First-principles data

ωB97M(2)//PBE0-D3(BJ) gives the gas-phase reaction Hf2F8 → 2 HfF4 (remark: not checked against measurements) a ΔH_diss(298 K) of 103.6 kJ mol⁻¹.
ωB97M-V//ωB97X-D3(BJ) gives the gas-phase ion-pair formation e⁻ + NiCl2(NCMe) → NiCl2⁻ + MeCN⁺ + e⁻ (NCMe: acetonitrile) (remark: not checked against measurements) a thermodynamic energy threshold E_thr at 0 K of 9.81 eV.
r2SCAN on r2SCAN+rVV10 geometries gives a Mo atom (bonded to O and 4 Cl, and to O of the surface) of intact adsorbed MoOCl4 on non-crystalline HfO2 carrying 6.7 OH per nm² of surface (coverage = 0.84/nm2) (remark: one small patch, and a learned potential made the glass; at best metastable, as a reacted form is lower; a bond of the surface opens; less sure, as electrons probably drifted into a level that the hole pulls down) a Bader charge on Mo in the core-hole state, including the charge of the hole of 2.10 e and an adsorbate Bader electron gain in the core-hole state (overstates charge transfer) of 0.55.
optB88-vdW on rev-vdW-DF2 geometries gives an ordered monolayer of the phosphonic acid C10H6F17O3P (R-PO(OH)2 → RPO3* + H2, R = 1H,1H,2H,2H-perfluorodecyl) on clean Cu(100) (packing density 2.63 molecules/nm², 1 per supercell) (remark: not checked against measurements; noisy by about 0.05 eV) a WF of the uncoated surface of 4.83 eV.
rev-vdW-DF2 on r2SCAN+rVV10 geometries gives the reaction P=O + HF → P(F)-OH of one molecule with one P=O bond in phosphosilicate glass with one P to eight Si (modelled as Si32P4O74) (at one 1.46 Å bond picked as typical, with the attacked P bonded to 4 O, and the double bond's O to 1 P) (remark: barely checked against measurements; the glass is a bond-switching model; probably about 0.2 eV too low, to judge by coupled cluster on molecules) an ETS (vs. free gas + empty glass) of 0.62 eV and an activation energy relative to the molecule's lowest-energy state next to the bond of 1.09 eV.
RPBE//r2SCAN+rVV10 predicts that the etch step *PtO + *O → PtO2(g) (the Pt is an adatom, and takes O from the terrace) on Pt(111) with 0.9×10¹⁴ cm⁻² O adsorbed on the terrace (in-plane supercell area: 1.07 nm2) (remark: not checked against measurements; its electronic state is in doubt) has a reaction energy to the separated products of 1.27 eV, an energy change of the surface reaction up to the adsorbed products, without desorption of 0.30 eV and a reaction energy of the product desorption step of 0.97 eV.
HSE06 (relaxed in HSE06) predicts that the fluorine-on-oxygen substitutional defect in InGaZnO4 (amorphous, 270 K/ps cooling) (O site originally coordinated by Ga (1.82 Å) and two In (2.14 and 2.32 Å)) (remark: a learned potential made the glass; not checked against measurements; one site in one model) has an energy change on filling the oxygen vacancy from ½F2 (charge 0 before and +1 after, Fermi level at the conduction band edge, negative if favourable) of -4.05 eV and an energy change on filling the oxygen vacancy from ½F2 (charge +2 before and +1 after, Fermi level at the conduction band edge, negative if favourable) of -4.00 eV.
r2SCAN + a Boltzmann size-effect model predicts that LuNi2Ge2 [I4/mmm] ((110) top surface, current in that plane and perpendicular to [1-11], single crystal with fully diffuse surfaces) (remark: not checked against measurements; its bulk resistivity comes from a calculation that missed its lab check) has a 295 K resistivity of a 5 nm-thick film of 36.8 μΩ-cm, a 295 K resistivity of a 10 nm-thick film of 31.7 μΩ-cm and a 295 K resistivity of a 20 nm-thick film of 29.0 μΩ-cm.